MoTi4 (I4/m), (100)-oriented surface, 7.2 Å film; HISS; calculated energy gap 0.00 eV